Formula  Case  Functional  Remark  Average segregation energy per solute atom, referenced to the solute's most stable site in bulk Ir (negative = bound) [eV]
C at the asymmetric 52.2° grain boundary (3 -4 0)/(2 -11 10) (Σ75) in fcc Ir  lowest arrangement found, 5.41 solute atoms per nm²  r²SCAN  not checked against measurements; the solute changed the boundary's structure  -1.81